compound	space group	case	method	remark	ionization energy [eV]
ordered Cd0.5Hg0.5O	R-3m	(11-20) slab, 3.5 Å film	PBEsol	-	5.9
LiAuC2	P-6m2	(11-20) slab, 5.6 Å film	r²SCAN	-	5.9
MgZn2N2	P-3m1	(10-11) slab, 5.1 Å film	HSEsol	-	4.3
ZrSnS3Se	Pmn2_1	nanosheet, 3 layers	HISS+SOC	doubtful	7.0